Simulation summary

## ordered PtS₁.₂₅Te₀.₇₅ (Pm)
r²SCAN+D3(BJ) results
lattice constant a: 6.448 Å
lattice constant b: 3.740 Å
lattice constant c: 10.36 Å
density: 8.798 g/cm³
mean distance to the nearest neighbour: 2.466 Å
β of the conventional cell: 91.48 °

## Hf2ZrSe4Te2 (P-3m1), +0.5% biaxial strain in the (0001) plane
r²SCAN+D3(BJ) results
lattice constant a: 3.849 Å
lattice constant c: 19.14 Å
density: 6.893 g/cm³
mean distance to the nearest neighbour: 2.723 Å
shortest distance from Se to its first shell of neighbours: 2.658 Å
longest distance from Se to its first shell of neighbours: 2.704 Å